First-principles data

The etch step (*Ge)SiBr3 + H(g) → *Ge• + SiHBr3(g) (H• breaking the last Si-Ge back bond, from the Si side) on Ge(111), with one H on each top Ge atom (1.25 nm² cell) was studied in r²SCAN+rVV10 (remark: not checked against measurements), where its reaction energy at infinite separation of both reactants and products equals -0.96 eV, its reaction energy with products still adsorbed, relative to the separated reactants equals -1.32 eV and its energy to desorb the gaseous product equals 0.36 eV.

Within r²SCAN+rVV10, a 6-atom Pd cluster on θ-TaN(0001), with a full layer of NH in the places of the next N (lowest form found, unreacted with the surface) (remark: this method missed its lab check; a larger cell may hold a lower, longer shape; the program warned about an electronic state; the slab's magnetism may be an artefact; an idealized termination) is found to have a cluster binding energy per atom vs. separated adatoms on the surface (positive = bound) of 1.20 eV, an energy required to detach a single atom from the cluster onto the bare surface as an isolated adatom of 1.67 eV, an Eb/n relative to isolated gas-phase atoms (positive = bound) of 2.57 eV and a dissociation energy into adsorbed 3-atom and 3-atom clusters of 3.05 eV.

Within r²SCAN, Sc/P-codoped HfO₂ in the antipolar Pbca phase, 6.25 cation% Sc and 6.25 cation% P (zero pressure, one Hf₂₈Sc₂P₂O₆₄ SQS) (remark: not checked against measurements) is found to have a total energy relative to the ferroelectric orthorhombic phase (Pca21) of 10.3 meV per formula unit.

Within transition-state theory with Eckart tunneling on CCSD(T)//ωB97X-D3(BJ), the reaction of GeCl₄ with (CH₃)₂NNH₂ to form GeCl₃NHN(CH₃)₂ and HCl in the gas phase (remark: the same calculation in ωB97M-V missed its lab check on rates; its basis overbinds saddles with such heavy atoms, so the barrier is probably too low) is found to have a log10 k_HPL at 100 °C (k in cm³/molecule/s) of -23.3, a log10 k_HPL at 200 °C (k in cm³/molecule/s) of -21.6, a log10 k_HPL at 300 °C (k in cm³/molecule/s) of -20.4 and a log10 k_HPL at 400 °C (k in cm³/molecule/s) of -19.6.

Within one-shot HSE06 on r²SCAN+rVV10 orbitals and geometries, a free-standing (110) film of 6 cation layers cut from rutile (P42/mnm) SnO2 (2×1 cell, bare, doped with 2 In for Sn and 1 O vacancy per 43 Å² cell, dopants in the middle layers) (remark: not checked against measurements) is found to have a solution energy (taking up bixbyite In2O3 and giving off rutile SnO2) of 1.110 eV per In.

The etch step (*Si)2(*SiH)SiH → the surface without it + SiH2(g) (SiH2 leaving, with its neighbour's H) on silicon (100) surface in the 2×1 reconstruction with one hydrogen atom at each end of every dimer (1.18 nm² supercell) was studied in HSE06-D3(BJ)//r²SCAN+rVV10 (remark: r2SCAN+rVV10 missed its lab check on desorption; for the first to leave a perfect terrace), where its reaction energy to separated products equals 6.88 eV.

the surface reaction AlH₂Cl* → AlH₂* + Cl* over θ-CuAl₂(101) (Al/Cu termination) was studied in r²SCAN+rVV10//rev-vdW-DF2 (remark: the same calculation in rev-vdW-DF2 missed its lab check), where its forward activation barrier from the adsorbed reactant equals 0.15 eV and its transition-state level on the energy profile, with the gas-phase reactant as zero equals -1.58 eV.

An O atom (bonded to 1 In and 2 Zn; 3.83 Å from the defect) at an O vacancy with one H 2.3 Å away (charge -1; as H on metal; the missing O was bonded to 2 In and 1 Zn; the metals nearest to the vacant site are In at 1.6 Å, In at 1.8 Å, Zn at 2.3 Å, Zn at 2.8 Å and Zn at 3.3 Å) in amorphous In-Ga-Zn-O (In:Ga:Zn = 2:1:2) was studied in r²SCAN (remark: not checked against measurements; a learned potential made the glass; metals trap two of the electrons, and in HSE06 such forms are almost never as stable as charge +1; without the cell's charged background, about 0.2 eV higher per unit of positive charge; with the core hole its sign may differ), where its initial-state chemical shift of the O 1s binding energy from its mean in the defect-free film equals -0.72 eV and its initial-state O 1s core-level binding energy shift relative to the same atom in the defect-free structure equals -0.22 eV.

Zn₂SnO₄ (P₄₁₂₂) with 6.25% Ta substitution for Zn (1.5×10²¹ cm⁻³) (neutral impurity under periodic boundary conditions, site surrounded by 6 O, site-symmetry group 1, cell held at the undoped r2SCAN lattice, without spin-orbit coupling) was studied in r²SCAN (remark: not checked against measurements; its carriers are neither clearly free nor bound), where its calculated mean energy of the lowest minority-spin impurity band in the gap above the valence band edge equals 0.15 eV, its calculated EIB,bottom − EV for the lowest minority-spin impurity band in the gap equals 0.10 eV, its calculated upper edge of the lowest minority-spin in-gap impurity band above the VBM equals 0.20 eV, its electron occupation of the lowest spin-down (minority) impurity band in the gap equals 100 %, its localization on Ta of the lowest minority-spin impurity band in the gap equals 1 % and its proportion of the lowest in-gap impurity band localised on the neighbours of Ta (minority spin) equals 7 %.

Within B2GP-PLYP-D3(BJ)//ωB97X-D3(BJ), the gas-phase ion-pair formation e⁻ + HNMe2 → NMe2⁺ (rearranged) + H⁻ + e⁻ (parent molecule: dimethylamine) (remark: not checked against measurements) is found to have a thermochemical threshold at 0 K of 9.09 eV.

the reaction HCOOH* + Br* → HCOO* + HBr* on the W(110) surface was studied in RPBE//rev-vdW-DF2 (remark: not checked against measurements), where its reaction energy with each species adsorbed separately equals 1.34 eV.

Within G0W0@ωB97X-D3(BJ)//ωB97X-D3(BJ), gaseous MoCpMe(CO)3 (name: tricarbonyl(cyclopentadienyl)(methyl)molybdenum) (remark: not checked against measurements) is found to have an electron binding energy of occupied level 19, numbered downward from the highest with degenerate levels taken together of 23.2 eV, an electron binding energy of occupied level 20, numbered downward from the highest with degenerate levels taken together of 27.5 eV and an electron binding energy of occupied level 21, numbered downward from the highest with degenerate levels taken together of 34.0 eV.